DFT results

Calculations on CBrN (I4mm) (under 2 GPa pressure) with DD-PBE0 yield a threshold energy for strong absorption (10 per micrometer) of 8.975 eV, an optical reflectance for 589 nm light of 5.827 %, an optical constant n at 589 nm of 1.636, an extinction coefficient k at 589 nm of 0.000, an optical constant n at 193 nm of 1.830 and an extinction coefficient k at 193 nm of 0.000.
Calculations on Pb2HFBr2 (P-4m2) with HSE06+BSE yield an Eb^exc of the direct-exciton ground state of 0.343 eV, an energy of the lowest optically active exciton of 3.042 eV and an index of refraction n at a wavelength of 589 nm accounting for electron-hole attraction of 2.814.
Calculations on Ti2CuSb3 (P-4m2) with WC yield a DOS near EF (about ±0.2 eV) of 0.773 states/eV per atom.
With optB88-vdW, we obtain for Pd2TeSe6 (P-31m) a second-order elastic constant C44 of 24.73 GPa, a polycrystalline Poisson's ratio ν (Hill average) of 0.326, an isotropic aggregate VP of 3.651 km/s, a polycrystalline shear wave velocity of 1.856 km/s and an elastic Debye temperature θD of 218.4 K.
With GAM, we obtain for Ga4N2PAs (P3m1) (P3m1 order with 10% unlike pairs) a DOS near EF (about ±0.4 eV) of 0.062 states/eV per atom.
With LAK, we obtain for W5Ta4Ti (P4/mmm) a DOS near EF (about ±0.2 eV) of 0.905 states/eV per atom.
With r2SCAN, we obtain for Ni3Pt2Ga (Cmmm) an atomic volume of 12.6 Å3/atom.
With vdW-DF2, we obtain for CoIrRu4 (P3m1) a magnetic moment per atom of 0.21 μB per atom.
With LDA, we obtain for PdCoTi6 (Pm-3) a formation energy per atom of -0.29 eV atom⁻¹.
With LDA, we obtain for Sn2MgPbTe4 (Cmmm) an atomic volume of 30.0 Å3/atom.
With r2SCAN, we obtain for ordered Cd0.2Zn0.8O (Immm) (uniaxially strained by +4.5% along [010]) an atomic volume of 10.7 Å3/atom.
Calculations on Mn3Se4 (P6_3/m) (AFM stacking of FM (0001) layers) with PBEsol yield an atomic volume of 19.0 Å3/atom.
Calculations on TiMnSb2 (P-3m1) (120° spiral magnetic order) with LDA yield a magnetic moment per atom of 0.00 μB per atom.
Calculations on ZrHf2SiO8 (P-42m) with PBEsol (remark: doubtful) yield a hole effective mass mh* harmonically averaged over directions of 2.734 m_0.
With PBEsol, we obtain for Sc4SiTe3 (Pm-3m) an atomic volume of 23.3 Å3/atom.
With r2SCAN, we obtain for Cu2In3Bi2 (C2/m) a calculated energy band gap of 0.00 eV.